Calculations on Cu in solid solution in dinickel silicide (Ni2Si) (Pnma) (chemical potentials bounded by the elemental phases or spontaneous vacancy formation, competing compounds not considered) with optB86b-vdW on r²SCAN geometries (remark: the same calculation in r2SCAN missed its lab check) yield an activation energy for Ni-vacancy-mediated diffusion at equilibrium under Ni-rich conditions, referenced to the most stable site of 3.36 eV and an activation energy for Ni-vacancy-mediated diffusion at equilibrium under Si-rich conditions, referenced to the most stable site of 1.43 eV.